Calculations on HgPb3Se2Te2 in R3m with DFT-HSE06 yield a formation energy per atom of -0.41 eV per atom.
With DFT-HSE06, we obtain for Ba4Si2N4Br2ICl in P1 a density ρ of 4.128 g/cm³, an average distance from each atom to its closest neighbor of 2.334 Å, an a of 6.072 Å, a unit-cell parameter b of 8.861 Å, a lattice parameter c of 9.093 Å and a mean distance between the silicon site and the 2 closest atoms of 1.603 Å.
With BEEF-vdW, we obtain for TiSn2SSe5 in P3m1 (on the lattice of HfSn2SSe5) an effective mass of electrons of 0.36 m_0.
With SevenNet-0 (machine-learned potential), we obtain for Fe9Co2Pt in P4/mmm (remark: doubtful: it relaxed to a cell whose proportions differ from the given one's by over 8%) a formation energy per atom of -0.13 eV per atom.
With DFT-PBEsol, we obtain for TiNiSi2 in P4/mmm an incompressibility of 171 GPa.
With GW (G0W0 from r2SCAN), we obtain for Ga2BPAs2 in Imm2 (+1% biaxial strain in the (001) plane) a calculated Eg (direct) of 1.323 eV.
With rVV10, we obtain for C10H10Br6IN2P in C2/m (at 2 GPa) a calculated energy gap of 0.00 eV.
With DFT-r2SCAN, we obtain for Sr2Pt3ZnSb4 in P-4m2 a density of electronic states g(E) within roughly 0.2 eV on either side of the Fermi level of 0.286 states/eV per atom.
With PET-OMat-S (machine-learned potential), we obtain for TiCo4Al3 in P4/mmm a mean atomic volume of 12.0 Å^3/atom.
With HSE06+D3, we obtain for C4Br4S3 in P-1 (-0.75% biaxial strain in the (010) plane) a calculated energy gap of 2.69 eV.
Calculations on NbCo2Ag in Pm-3m with PET-OMat-S (machine-learned potential) yield a formation energy per atom of 0.13 eV per atom.
Calculations on TbMnSb2 in P4/nmm (+2.4% biaxial strain in the (001) plane) with DFT-PBEsol yield a magnetic moment per atom of 1.44 Bohr magnetons per atom.
Calculations on ZrPt2S2Se4 in P3m1 with r2SCAN+D3(BJ) yield a formation energy per atom of -0.87 eV per atom.
With rev-vdW-DF2, we obtain for LiH2I in P21/m (remark: doubtful) a mean atomic volume of 20.2 Å^3/atom.
With DFT-PBEsol, we obtain for MnSnSb2O8 in Cmmm (remark: not the ground state) an incompressibility of 171 GPa.
Calculations on Cr2InC in P63/mmc (on the lattice of V2InC) with AM05 yield a magnetic moment per atom of 0.39 Bohr magnetons per atom.
Calculations on Fe4IrCd5 in P4/mmm with DFT-PBEsol yield a calculated energy gap of 0.00 eV.
With DFT-PBEsol, we obtain for CaZnPH in P63mc a harmonic mean of the directional hole effective masses of 0.392 m_0.
Calculations on Li2ZnBr2I2 in P1 (+1% uniaxial strain along [010]) with DFT-HSE06 yield an effective mass of electrons of 0.39 m_0.
Calculations on Ga2In2As3Sb in P3m1 with DFT-PBEsol yield a min. optical phonon freq. at Γ (imag. as negative) of 35.19 cm⁻¹.
With DFT-HSE06, we obtain for CdSnO3 in R-3c (-2% biaxial strain in the (0001) plane) a threshold energy for strong absorption (10 per micrometer) of 4.170 eV, a reflectance R at λ = 589 nm of 11.20 %, a 589 nm refractive index of 2.006, an imaginary refractive index (589 nm) of 0.000, a 193 nm refractive index of 2.181 and an imaginary refractive index (193 nm) of 0.417.
With LC-ωPBE, we obtain for ST12 Si a calculated Eg (direct) of 6.321 eV and an optical transition energy (median) of 8.116 eV. In the lab, Si (Fd-3m) shows a smallest direct gap of 3.3 eV (298 K).
Calculations on Pb3SnCd2Te6 in P3m1 with PET-OMat-S (machine-learned potential) yield a mean atomic volume of 32.8 Å^3/atom.
With DFT-r2SCAN, we obtain for Hg2Mg3Se4Te in Imm2 an effective mass of electrons of 0.13 m_0.